Simulation summary

ruthenium monosilicide [Pm-3m], argon interstitial (Ar_i), Ar takes a site of Si and pushes that atom out, under 1 bar of Ar, if no compound forms by r2SCAN (remark: not checked against measurements; the small cell strains the interstitial, raising its energy) → log10 of the argon solubility (atoms per host atom) at 100 °C -188.5, log10 of the argon solubility (atoms per host atom) at 400 °C -107.1, log10 of the argon solubility (atoms per host atom) at 800 °C -69.4